{"formula": "PtK2S2", "sg": "Immm, no. 71", "xc": "r2SCAN shifted to the HSE06 gap", "static index of refraction (electronic only)": 2.25, "high-frequency relative permittivity": 5.05, "real refractive index (589 nm)": 2.38, "long-wavelength birefringence": 0.588, "birefringence at 589 nm": 0.730, "direct absorption onset at α = 1 μm⁻¹ [eV]": 3.26}